Simulation summary

With r²SCAN, we obtain for tetragonal Be24C9N4 (I4/m, No. 87) a heat of formation of -0.48 eV per atom.
Calculations on rhombohedral Al3TlAu2 (R-3m, No. 166) with r²SCAN yield a heat of formation of -0.33 eV per atom.
Calculations on tetragonal Li2Cs2SeS (P4/nmm, No. 129) with HSE06 yield a heat of formation of -1.28 eV per atom.
Measurements on SiC (phase not stated) find a formation enthalpy of -66.2 kJ/mol, or -0.343 eV/atom (298 K). With r²SCAN, we obtain for orthorhombic SiC (Pmc21, No. 26) a heat of formation of -0.27 eV per atom.